AlGaPAs [R3m] by PBE+D3(BJ) (remark: doubtful: the cell and its end members may not have kept one structure) => mixing enthalpy with respect to R3m Al<sub>2</sub>PAs and R3m Ga<sub>2</sub>PAs 10.71 meV/atom